Calculated properties

formula  space group  theory  remark  energy of mixing from Ta2W3 and Ta2Nb3 in the I4/mmm structure [meV/atom]
Ta4Nb5W  Amm2  r2SCAN+SOC  doubtful: it includes the strain energy of another functional's geometry  9.22
Ta4Nb3W3  Amm2  DFT (PBEsol)  doubtful  10.74